Within DD-r2SCAN, C_Si-N_Si in Si-I (ground-state configuration in each charge state) is found to have a lowest principal value of the elastic dipole (positive if it expands the crystal) (charge 0) of -30.9 eV, a middle principal value of the elastic dipole (positive if it expands the crystal) (charge 0) of -30.9 eV and a highest principal value of the elastic dipole (positive if it expands the crystal) (charge 0) of -3.6 eV.
Within DD-r2SCAN, Al_Hf-V_O in o-HfO₂ (Pca2₁) (ground-state configuration in each charge state) (remark: not checked against measurements) is found to have a lowest principal value of the elastic dipole (positive if it expands the crystal) (charge +1, Fermi level at the valence band top) of -8.8 eV, a middle principal value of the elastic dipole (positive if it expands the crystal) (charge +1, Fermi level at the valence band top) of -0.7 eV and a highest principal value of the elastic dipole (positive if it expands the crystal) (charge +1, Fermi level at the valence band top) of 5.7 eV.
Within HSE06, F_O-V_Zn in wurtzite ZnO (ground-state configuration in each charge state) (remark: not checked against measurements) is found to have a lowest principal value of the elastic dipole (positive if it expands the crystal) (charge -1, Fermi level at the valence band top) of 2.9 eV, a middle principal value of the elastic dipole (positive if it expands the crystal) (charge -1, Fermi level at the valence band top) of 3.1 eV and a highest principal value of the elastic dipole (positive if it expands the crystal) (charge -1, Fermi level at the valence band top) of 3.9 eV.
Zn_Co-V_Co in CaF2-type CoSi₂ (at the lowest point of the migration energy curve) was studied in r2SCAN (remark: not checked against measurements), where its lowest principal value of the elastic dipole (positive if it expands the crystal) equals 1.9 eV, its middle principal value of the elastic dipole (positive if it expands the crystal) equals 3.8 eV and its highest principal value of the elastic dipole (positive if it expands the crystal) equals 4.2 eV.
Within PBEsol, Zn_W-V_W in bcc W (at the lowest point of the migration energy curve) (remark: this method missed its lab check) is found to have a lowest principal value of the elastic dipole (positive if it expands the crystal) of -16.5 eV, a middle principal value of the elastic dipole (positive if it expands the crystal) of -13.2 eV and a highest principal value of the elastic dipole (positive if it expands the crystal) of -13.2 eV.
Within PBEsol, a W_Cu center in theta-CuAl₂ (I4/mcm) (remark: not checked against measurements) is found to have a lowest principal value of the elastic dipole (positive if it expands the crystal) of 6.1 eV, a middle principal value of the elastic dipole (positive if it expands the crystal) of 6.9 eV and a highest principal value of the elastic dipole (positive if it expands the crystal) of 6.9 eV.
A Ca_Ga center in monoclinic Ga₂O₃ (ground-state configuration in each charge state) was studied in HSE06 (remark: not checked against measurements), where its lowest principal value of the elastic dipole (positive if it expands the crystal) (charge -1, Fermi level at the valence band top) equals 12.8 eV, its middle principal value of the elastic dipole (positive if it expands the crystal) (charge -1, Fermi level at the valence band top) equals 14.1 eV and its highest principal value of the elastic dipole (positive if it expands the crystal) (charge -1, Fermi level at the valence band top) equals 16.6 eV.
Within r2SCAN, Mg_Al-Si_Al in w-AlN (ground-state configuration in each charge state) (remark: not checked against measurements) is found to have a lowest principal value of the elastic dipole (positive if it expands the crystal) (charge 0) of 0.5 eV, a middle principal value of the elastic dipole (positive if it expands the crystal) (charge 0) of 1.1 eV and a highest principal value of the elastic dipole (positive if it expands the crystal) (charge 0) of 2.6 eV.
Within HSE06, a vacancy of P next to interstitial H in zinc-blende GaP (F-43m) (in its lowest form at each charge) (remark: not checked against measurements) is found to have a lowest principal value of the elastic dipole (positive if it expands the crystal) (charge -1, Fermi level at the valence band top) of -16.1 eV, a middle principal value of the elastic dipole (positive if it expands the crystal) (charge -1, Fermi level at the valence band top) of -3.9 eV and a highest principal value of the elastic dipole (positive if it expands the crystal) (charge -1, Fermi level at the valence band top) of 2.3 eV.
Within HSE06, a Co_Zr center in monoclinic ZrO₂ (P2₁/c) (ground-state configuration in each charge state) (remark: the supercell may bias an open shell's anisotropy; not checked against measurements) is found to have a lowest principal value of the elastic dipole (positive if it expands the crystal) (charge -2, Fermi level at the valence band top) of -2.9 eV, a middle principal value of the elastic dipole (positive if it expands the crystal) (charge -2, Fermi level at the valence band top) of -1.5 eV and a highest principal value of the elastic dipole (positive if it expands the crystal) (charge -2, Fermi level at the valence band top) of 6.7 eV.
A Te_O center in quartz (SiO₂) (P3₂21) (ground-state configuration in each charge state) was studied in r2SCAN (remark: the supercell may bias an open shell's anisotropy; not checked against measurements), where its lowest principal value of the elastic dipole (positive if it expands the crystal) (charge +1, Fermi level at the valence band top) equals 3.9 eV, its middle principal value of the elastic dipole (positive if it expands the crystal) (charge +1, Fermi level at the valence band top) equals 6.8 eV and its highest principal value of the elastic dipole (positive if it expands the crystal) (charge +1, Fermi level at the valence band top) equals 15.9 eV.
Within r2SCAN, Mg_Al-Hᵢ in θ-Al₂O₃ (ground-state configuration in each charge state) (remark: the pair may not be bound; not checked against measurements) is found to have a lowest principal value of the elastic dipole (positive if it expands the crystal) (charge -2, Fermi level at the valence band top) of 12.2 eV, a middle principal value of the elastic dipole (positive if it expands the crystal) (charge -2, Fermi level at the valence band top) of 13.4 eV and a highest principal value of the elastic dipole (positive if it expands the crystal) (charge -2, Fermi level at the valence band top) of 17.7 eV.
A Pᵢ center in wurtzite GaN (P6₃mc) (at the lowest point of the migration energy curve) was studied in HSE06 (remark: not checked against measurements), where its lowest principal value of the elastic dipole (positive if it expands the crystal) (charge +3, Fermi level at the valence band top) equals 21.0 eV, its middle principal value of the elastic dipole (positive if it expands the crystal) (charge +3, Fermi level at the valence band top) equals 21.0 eV and its highest principal value of the elastic dipole (positive if it expands the crystal) (charge +3, Fermi level at the valence band top) equals 29.5 eV.
A V_O center in zircon (ZrSiO₄) (ground-state configuration in each charge state) was studied in DD-r2SCAN (remark: the supercell may bias an open shell's anisotropy; not checked against measurements), where its lowest principal value of the elastic dipole (positive if it expands the crystal) (charge -1, Fermi level at the valence band top) equals -4.6 eV, its middle principal value of the elastic dipole (positive if it expands the crystal) (charge -1, Fermi level at the valence band top) equals 2.7 eV and its highest principal value of the elastic dipole (positive if it expands the crystal) (charge -1, Fermi level at the valence band top) equals 3.8 eV.
Within r2SCAN, a Nᵢ center in 4H-SiC (at the lowest point of the migration energy curve) (remark: a rival form or path lies close; not checked against measurements) is found to have a lowest principal value of the elastic dipole (positive if it expands the crystal) (charge -1, Fermi level at the valence band top) of 5.8 eV, a middle principal value of the elastic dipole (positive if it expands the crystal) (charge -1, Fermi level at the valence band top) of 6.6 eV and a highest principal value of the elastic dipole (positive if it expands the crystal) (charge -1, Fermi level at the valence band top) of 33.5 eV.
A F_O center in α-quartz GeO₂ (P3₁21) (ground-state configuration in each charge state) was studied in r2SCAN (remark: not checked against measurements), where its lowest principal value of the elastic dipole (positive if it expands the crystal) (charge -1, Fermi level at the valence band top) equals -4.6 eV, its middle principal value of the elastic dipole (positive if it expands the crystal) (charge -1, Fermi level at the valence band top) equals 0.5 eV and its highest principal value of the elastic dipole (positive if it expands the crystal) (charge -1, Fermi level at the valence band top) equals 3.1 eV.
A Sn_Hf center in hafnon (HfSiO₄) (ground-state configuration in each charge state) was studied in DD-r2SCAN (remark: not checked against measurements), where its lowest principal value of the elastic dipole (positive if it expands the crystal) (charge 0) equals -3.6 eV, its middle principal value of the elastic dipole (positive if it expands the crystal) (charge 0) equals -3.6 eV and its highest principal value of the elastic dipole (positive if it expands the crystal) (charge 0) equals -0.1 eV.
Within r2SCAN, an In_Ni center in orthorhombic NiSi (Pnma) (remark: not checked against measurements) is found to have a lowest principal value of the elastic dipole (positive if it expands the crystal) of 13.8 eV, a middle principal value of the elastic dipole (positive if it expands the crystal) of 19.5 eV and a highest principal value of the elastic dipole (positive if it expands the crystal) of 20.4 eV.
A Hᵢ center in beta-Si₃N₄ (ground-state configuration in each charge state) was studied in HSE06 (remark: not checked against measurements), where its lowest principal value of the elastic dipole (positive if it expands the crystal) (charge -1, Fermi level at the valence band top) equals 3.0 eV, its middle principal value of the elastic dipole (positive if it expands the crystal) (charge -1, Fermi level at the valence band top) equals 4.7 eV and its highest principal value of the elastic dipole (positive if it expands the crystal) (charge -1, Fermi level at the valence band top) equals 12.2 eV.
Li on In's site in bixbyite In2O3 (Ia-3) (in its lowest form at each charge) was studied in DD-r2SCAN (remark: not checked against measurements), where its lowest principal value of the elastic dipole (positive if it expands the crystal) (charge 0) equals -10.1 eV, its middle principal value of the elastic dipole (positive if it expands the crystal) (charge 0) equals -1.9 eV and its highest principal value of the elastic dipole (positive if it expands the crystal) (charge 0) equals 1.6 eV.
Co on B's site in BN (F-43m) (in its lowest form at each charge) was studied in DD-r2SCAN (remark: the spin is unsure; not checked against measurements), where its lowest principal value of the elastic dipole (positive if it expands the crystal) (charge 0) equals 15.1 eV, its middle principal value of the elastic dipole (positive if it expands the crystal) (charge 0) equals 25.1 eV and its highest principal value of the elastic dipole (positive if it expands the crystal) (charge 0) equals 25.1 eV.
Fe on Ti's site in anatase TiO2 (I41/amd) (in its lowest form at each charge) was studied in r2SCAN (remark: the supercell may bias an open shell's anisotropy; not checked against measurements), where its lowest principal value of the elastic dipole (positive if it expands the crystal) (charge 0) equals -3.1 eV, its middle principal value of the elastic dipole (positive if it expands the crystal) (charge 0) equals 0.4 eV and its highest principal value of the elastic dipole (positive if it expands the crystal) (charge 0) equals 0.4 eV.
A vacancy of As in zinc-blende AlAs (F-43m) (in its lowest form at each charge) was studied in DD-r2SCAN (remark: not checked against measurements), where its lowest principal value of the elastic dipole (positive if it expands the crystal) (charge -1, Fermi level at the valence band top) equals -16.4 eV, its middle principal value of the elastic dipole (positive if it expands the crystal) (charge -1, Fermi level at the valence band top) equals -16.4 eV and its highest principal value of the elastic dipole (positive if it expands the crystal) (charge -1, Fermi level at the valence band top) equals -1.9 eV.
N on P's site next to a vacancy of In in zinc-blende InP (F-43m) (in its lowest form at each charge) was studied in DD-r2SCAN, where its lowest principal value of the elastic dipole (positive if it expands the crystal) (charge -2, Fermi level at the valence band top) equals -17.0 eV, its middle principal value of the elastic dipole (positive if it expands the crystal) (charge -2, Fermi level at the valence band top) equals -13.5 eV and its highest principal value of the elastic dipole (positive if it expands the crystal) (charge -2, Fermi level at the valence band top) equals -7.6 eV.